Computed values

substitutional carbon (C_Hf) near the interface in an amorphous HfO2-on-SiO2 stack, both layers amorphous (a-SiO2 side, 0.1 Å from interface 2, site with 7 O nearest neighbors) was studied in HISS (remark: one site in one model; shallow levels aren't counted; includes a wider rearrangement of the stack; its depth differs with its charge), where its equilibrium charge state for E_F = E_VBM of a-HfO2 equals 2 e and its defect charge state with the Fermi level at the conduction band edge of amorphous HfO2 equals -4 e.